Calculated properties

CuInZrTeSe2 (Cmcm) | r2SCAN+rVV10 | quadrupole coupling size (In) 55.2 MHz | highest NQR line (In) 9.09 MHz | field gradient Vzz (Zr) 3.18 ×10²¹ V/m² | field gradient's asymmetry (Zr) 0.56 | quadrupole coupling size (Zr) 13.5 MHz | highest NQR line (Zr) 3.85 MHz
WTl<sub>2</sub>Br<sub>4</sub>Cl<sub>2</sub> (C2/m, monoclinic) | r2SCAN+U+rVV10 | nearest neighbours (W–Cl) 2.37 Å | nearest neighbours (W–Br) 2.53 Å | nearest neighbours (Tl–Cl) 3.33 Å
AlAgZr (Cmcm, orthorhombic) | DFT-r2SCAN | elastic constant (C44) 62.9 GPa | elastic constant (C55) 96.0 GPa | elastic constant (C66) 22.4 GPa
TaCsS<sub>3</sub> (P6<sub>3</sub>mc, hexagonal) | DFT-HSE06 | computed least direct gap 1.06 eV | computed band gap with spin-orbit coupling 1.06 eV | computed least direct gap with spin-orbit coupling 1.06 eV
Ba6IrIn2 (P21/c) | DFT-r2SCAN | elastic constant (C46) 0.4 GPa
ScNiPdSi3 (I4/mmm) | DFT-r2SCAN | states at the Fermi level per eV per atom of its element (Sc 3d) 0.68 | states at the Fermi level per eV per atom of its element (Ni 3d) 0.23 | states at the Fermi level per eV per atom of its element (Pd 4d) 0.55 | states at the Fermi level per eV per atom of its element (Si 3p) 0.27
ZnNiCoNb (F-43m, cubic) | DFT-r2SCAN | mean Bader basin volume (Nb) 13.4 Å³ | mean Bader basin volume (Co) 13.1 Å³ | mean Bader basin volume (Ni) 13.4 Å³ | mean Bader basin volume (Zn) 12.2 Å³
Al<sub>4</sub>Pt<sub>5</sub>Pd<sub>4</sub> (I4/m, tetragonal) | DFT-r2SCAN | volume 14.6 Å³/atom